hexagonal hafnium [P63/mmc], vacancy-assisted Mo migration, substitutional on the Hf site, paired with V_Hf / PBEsol on r2SCAN geometries (remark: not checked against measurements) / migration energy in the (001) plane: 0.63 eV / upper bound on the barrier to 3D long-range migration, E_m: 0.70 eV / energy of the highest solute–vacancy exchange transition state above the lowest-energy solute–vacancy pair: 0.63 eV / impurity–vacancy binding energy (positive if attractive): 0.12 eV
substitutional N on the O site near the interface of Al2SiO5 on GaN(0001), 0.8 Å into the amorphous Al2SiO5 from interface 1, the Ga face, (0001), of GaN against Al2SiO5, at a site bonded to 2 Al + 1 Ga, Fermi level at the VBM of GaN, against N2 molecules and O2 molecules / HISS (remark: one site in one model; not converged with the cell's size; not checked against measurements) / formation energy, charge state +3: 1.81 eV / formation energy, charge state +2: 1.90 eV / formation energy, charge state +1: 4.13 eV